{"formula": "Cu self-diffusion along the Σ27 (115)[1-10] symmetric tilt grain boundary in fcc Cu", "xc": "GGA-PBEsol", "remark": "the same calculation in r2SCAN missed its lab check", "formation energy of a Cu vacancy, E_f^vac [eV]": 0.95, "self-interstitial formation energy in Cu [eV]": 1.55}